Simulation summary

[r²SCAN] FrCsAu6Se4 [C2/m]: mean distance from Fr to its 18 nearest neighbours = 4.081 Å, mean distance from Cs to its 18 nearest neighbours = 4.071 Å